Computed values

crystal & space group & theory & remark & m$_{e}$* [m0] \\
\hline
In2Al5As6P & R3m & LDA & - & 0.09 \\
tetragonal SnZnCs$_{2}$Te$_{4}$ & No. 121 & vdW-DF-C09 & - & 0.32 \\
triclinic TaAg$_{2}$AsO$_{6}$ & No. 2 & r2SCAN & - & 0.58 \\
monoclinic Rh$_{4}$As$_{4}$SO$_{3}$ & No. 8 & HISS & - & 0.75 \\
rhombohedral SnPb$_{2}$Cd$_{2}$S$_{5}$ & No. 160 & HISS & doubtful & 0.23 \\
monoclinic HgMg$_{3}$S$_{3}$Se & No. 8 & LDA & - & 0.16 \\
tetragonal Al$_{3}$CuAs$_{2}$Se$_{2}$ & No. 115 & TASK & doubtful & 0.42 \\
tetragonal Bi$_{2}$Sr$_{2}$Ba$_{2}$O & No. 139 & PBEsol & - & 0.17 \\
tetragonal In$_{2}$GeF$_{4}$ & No. 139 & MS0 & - & 0.29 \\
tetragonal Mg$_{2}$SiSe$_{4}$ & No. 121 & PBEsol+D3 & doubtful: it relaxed to a cell whose proportions differ from the given one's by over 8% & 0.24 \\
orthorhombic Au$_{3}$Cu$_{3}$As$_{2}$ & No. 69 & LDA & - & 0.11 \\
Ag2LiAsSe4 & I-4 & r2SCAN & - & 0.16 \\
tetragonal AuK$_{3}$I$_{2}$ & No. 139 & WC & - & 0.65 \\
orthorhombic Ga$_{3}$In$_{2}$AsSb$_{4}$ & No. 44 & HSE06 & doubtful: the gap is so narrow that the bands may be inverted & 0.02 \\
monoclinic Hg$_{2}$C$_{2}$P$_{3}$N & No. 4 & rVV10 & doubtful & 0.41 \\
trigonal MgCd$_{3}$S$_{3}$Te & No. 156 & SCAN+rVV10 & - & 0.14 \\